Task: estimate the r²SCAN result for a neutral La monovacancy in orthorhombic lanthanum antimonide (LaSb2) (space group Cmce) (24-site supercell) (remark: doubtful).
Answer: DOS within ~0.4 eV of EF 0.435 states/eV per atom

Q: What does GGA-PBEsol give for tetragonal platinum indium silicide (Pt5InSi) (space group P4/mmm) (remark: doubtful)?
A: The DOS within ~0.4 eV of EF is 0.383 states/eV per atom.

Q: What does GGA-PBEsol give for TiPdPt2Si3Ge (space group Pm)?
A: The DOS within ~0.4 eV of EF is 0.491 states/eV per atom.

Q: What does DFT-LDA give for a neutral Ni-on-Pd antisite defect in trigonal palladium nickel silicide (PdNiSi) (space group P31m) (27-site supercell)?
A: The DOS within ~0.4 eV of EF is 0.239 states/eV per atom.

Task: estimate the GGA-PBE result for tetragonal strontium titanium niobium oxide (Sr2TiNbO6) (space group I4/m).
Answer: DOS within ~0.4 eV of EF 0.224 states/eV per atom

Task: estimate the RPBE result for Fe2Co (space group R32).
Answer: DOS within ~0.4 eV of EF 1.532 states/eV per atom

Task: estimate the rSCAN result for Nb substituting for Ti (next to 6 N) in Ti4CN3 (space group Pm-3m) (25% Nb).
Answer: DOS within ~0.4 eV of EF 0.351 states/eV per atom

Q: What does r²SCAN give for trigonal W2MoTaCN3 (space group P3m1)?
A: The DOS within ~0.4 eV of EF is 0.289 states/eV per atom and the ΔE_mix vs. P3m1 TaMo3CN3 and P3m1 TaW3CN3 is -40.54 meV/atom.

Task: estimate the GGA-PBEsol result for a neutral N monovacancy (next to 3 Nb and 3 Ta) in trigonal tantalum niobium vanadium nitride (TaNbVN3) (space group P3m1) (24-site supercell).
Answer: DOS within ~0.4 eV of EF 0.279 states/eV per atom

Q: What does GGA-PBEsol give for substitutional vanadium on the Ta site in rhombohedral titanium tantalum carbide (TiTaC2) (space group R-3m) (1/8 substitution)?
A: The DOS within ~0.4 eV of EF is 0.309 states/eV per atom.

Q: What does GGA-PBE give for hexagonal titanium tungsten nitride (TiWN2) (space group P-6m2)?
A: The DOS within ~0.4 eV of EF is 0.234 states/eV per atom.

Task: estimate the r²SCAN result for Cl substituting for N (next to 2 Hf and 4 Ti) in Hf3TiC2N2 (space group P4mm) (1 in 8).
Answer: DOS within ~0.4 eV of EF 0.244 states/eV per atom

Q: What does GGA-PBEsol give for a neutral Nb-on-Hf antisite defect in hexagonal ordered HfTa1.5Nb0.5N3 (space group P-6m2) (48-site supercell)?
A: The DOS within ~0.4 eV of EF is 0.270 states/eV per atom.

Q: What does DFT-LDA give for a neutral Se monovacancy (next to 3 Ta) in hexagonal tantalum molybdenum selenide (TaMoSe4) (space group P-6m2) (24-site supercell) (remark: doubtful: the average over energy may be far from the value at the Fermi level itself, and can even change the other way)?
A: The DOS within ~0.4 eV of EF is 0.336 states/eV per atom.

Q: What does DFT-LDA give for a neutral Sn-on-Si antisite defect (next to 4 Sn) in trigonal SnGeSi (space group P3m1) (24-site supercell)?
A: The DOS within ~0.4 eV of EF is 0.062 states/eV per atom.

Task: estimate the GGA-PBEsol result for a neutral C vacancy (next to 2 Hf, 1 Nb and 3 Ti) in Hf2NbTi3C6 (space group C2/m) (24-atom cell).
Answer: DOS within ~0.4 eV of EF 0.267 states/eV per atom

Q: What does r²SCAN give for orthorhombic ordered In0.5Ga0.5Sb (space group C222)?
A: The DOS within ~0.4 eV of EF is 0.371 states/eV per atom.

Task: estimate the DFT-LDA result for monoclinic intermetallic Pt2NiPd2 (space group Cm).
Answer: DOS within ~0.4 eV of EF 1.588 states/eV per atom, DOS spin polarization near EF -21.30 % and max. atomic spin moment ms 0.737 μ_B

Task: estimate the GGA-PBEsol result for Pb substituting for In (site 1 of 4) in Au2In2SnSb (space group Pmm2) (1 in 8).
Answer: DOS within ~0.4 eV of EF 0.413 states/eV per atom

Task: estimate the DFT-LDA result for neutral interstitial Ag in hcp Ag (space group P63/mmc) (36-site supercell) (remark: doubtful: the k-mesh, or the interpolation on it, may be too coarse).
Answer: DOS within ~0.4 eV of EF 0.265 states/eV per atom

Task: estimate the GGA-PBEsol result for HfCoB (space group P-62m) (remark: doubtful: the average over energy may be far from the value at the Fermi level itself, and can even change the other way).
Answer: DOS within ~0.4 eV of EF 0.443 states/eV per atom

Task: estimate the GGA-PBE result for substitutional P on the S site in pyrite-type CuS2 (1/16 substitution).
Answer: DOS within ~0.4 eV of EF 0.481 states/eV per atom

Q: What does GGA-PBE give for orthorhombic CuSrO2?
A: The DOS within ~0.4 eV of EF is 0.168 states/eV per atom.

Task: estimate the r²SCAN result for TiWMoC2 (space group R3m).
Answer: DOS within ~0.4 eV of EF 0.564 states/eV per atom